ωB97M-V//ωB97X-D3(BJ) predicts that the gas-phase dissociative electron attachment e⁻ + Hf(OMe)4(OH2) → Hf(OMe)3(OH2)⁻ (as loosely held pieces) + OCH3 (remark: not checked against measurements) has a thermodynamic threshold (T = 0 K) of 4.80 eV.